Computed values

Task: estimate the transition-state theory on optB88-vdW//r2SCAN+rVV10 result for the reaction [C6H5O3P]H* + MoCl5 → [C6H5O3P]MoCl4* + HCl at a full inhibitor layer of phenylphosphonic acid (bound by PhPO3H2 + OH* → PC6H6O3* + H2O; 3.4 per nm²) on amorphous SiO2 with 4.1 OH per 100 Å² of surface (1.45 nm² supercell, gas pressure 10 Pa) (remark: not checked against measurements; from a constrained structure, not a true saddle; one patch of a glass that a learned potential made; the products lie above the transition state; the slab has a lower form; with estimated vibrations).
Answer: Arrhenius activation energy of the reaction from the adsorbed state at 400 °C 0.49 eV, log10 k_fwd (k_fwd in s⁻¹, adsorbed reactant) at 400 °C 8.5 and log10 of the reactive uptake coefficient at 400 °C -6.2